{"compound": "HfGeAs₂", "space_group": "Pmmn", "system": "without spin polarization", "method": "r²SCAN+rVV10", "density [g/cm³]": 8.85, "cohesive energy [eV/atom]": 4.81, "states at Fermi level [per eV per atom]": 0.264}
{"compound": "Ge", "space_group": "Fm-3m", "method": "DFT (r2SCAN)", "density [g/cm³]": 6.34, "cohesive energy [eV/atom]": 3.30, "states at Fermi level [per eV per atom]": 0.43, "measured": "Ge (Fd-3m): density = 5.323 g/cm³ (at STP), cohesive energy = 372 kJ/mol (0 K)"}
{"compound": "CaGd₂O₄", "space_group": "Fd3̄m", "method": "DFT (r2SCAN)", "density [g/cm³]": 6.03, "energy above competing phases [meV/atom]": 78, "cohesive energy [eV/atom]": 6.57}
{"compound": "Hg2AuGaTe4", "space_group": "I-42m", "method": "r²SCAN+rVV10", "density [g/cm³]": 7.63, "energy above competing phases [meV/atom]": 35, "cohesive energy [eV/atom]": 2.48, "states at Fermi level [per eV per atom]": 0.00}
{"compound": "Ba3H4", "space_group": "P63/mcm", "method": "DFT (r2SCAN)", "density [g/cm³]": 4.23, "energy above competing phases [meV/atom]": 43, "cohesive energy [eV/atom]": 2.71, "states at Fermi level [per eV per atom]": 0.34}
{"compound": "BeBrF", "space_group": "Pbcm", "system": "(110) slab", "method": "r²SCAN+rVV10", "ionization energy [eV]": 7.4}
{"compound": "MgNb₃Fe₂Co₂Al₁₆", "space_group": "P4/mmm", "method": "DFT (r2SCAN)", "bulk modulus [GPa]": 127}
{"compound": "Ba₂Sb₂Te₅", "space_group": "P2₁2₁2₁", "system": "(013) slab", "method": "DFT (r2SCAN)", "surface energy [J/m²]": 0.3}
{"compound": "SrPrEuNbO₆", "space_group": "P1̄", "method": "a test of r²SCAN's magnetic order (no splitting calculated)", "remark": "not an altermagnet", "mean altermagnetic splitting in HSE06 [eV]": 0.000}
{"compound": "LiFeSe2", "space_group": "Pna21", "method": "r²SCAN+rVV10", "shear modulus [GPa]": 12, "Young's modulus [GPa]": 33}
{"compound": "FePd₂Al₃", "space_group": "P4/mmm", "method": "DFT (r2SCAN)", "formation energy [eV per atom]": -0.7}
{"compound": "MoReO₆", "space_group": "Pn3̄", "method": "r²SCAN+U", "density [g/cm³]": 5.98, "energy above competing phases [meV/atom]": 29, "states at Fermi level [per eV per atom]": 0.16}
{"compound": "La₃NiGe₂", "space_group": "Pnma", "method": "DFT (r2SCAN)", "magnetic moment [μB per atom]": 0.2}
{"compound": "MoMn₂Co₃B₃", "space_group": "Pmma", "method": "DFT (r2SCAN)", "volume [Å³ per atom]": 10}
{"compound": "Cu(OH)Br", "space_group": "P1̄", "method": "r²SCAN+rVV10", "volume [Å³ per atom]": 15}
{"compound": "In₄C₄PH₁₂ClF₁₂", "space_group": "F4̄3m", "method": "HSEsol", "magnetic moment [μB per atom]": 0.0}
{"compound": "La₄Mn₃CuSi₄B₁₂", "space_group": "C222", "method": "DFT (r2SCAN)", "largest atomic moment [μB]": 3.59, "magnetisation [T]": 0.00, "size of the spin polarisation at Fermi level [%]": 0.00, "lead of parallel spins over the best other order [meV per magnetic atom]": -155}
{"compound": "LiCu₃Ga₄S₈", "space_group": "P4̄", "method": "DFT (r2SCAN)", "shear modulus [GPa]": 35, "Young's modulus [GPa]": 92}
{"compound": "BaCoInO₄", "space_group": "P2₁", "method": "r²SCAN+U", "volume [Å³ per atom]": 13}
{"compound": "Ca₁₅CrMn₂Bi₆N₆", "space_group": "P4/mmm", "method": "r²SCAN+rVV10", "largest atomic moment [μB]": 3.64, "magnetisation [T]": 0.00, "size of the spin polarisation at Fermi level [%]": 0.00, "lead of parallel spins over the best other order [meV per magnetic atom]": -39}
{"compound": "Ti₂Co₂NiCuIn₂", "space_group": "P4̄m2", "method": "DFT (r2SCAN)", "bulk modulus [GPa]": 149}
{"compound": "Al₄GeO₈", "space_group": "P4̄m2", "method": "hybrid DFT (HSE06)", "volume [Å³ per atom]": 9}
{"compound": "Mg₃B₂N₄", "space_group": "Ccce", "method": "DFT (r2SCAN)", "density [g/cm³]": 1.93, "energy above competing phases [meV/atom]": 44, "cohesive energy [eV/atom]": 5.16}
{"compound": "CuInTc₂O₆", "space_group": "R3", "method": "r²SCAN+U", "magnetic moment [μB per atom]": 0.0}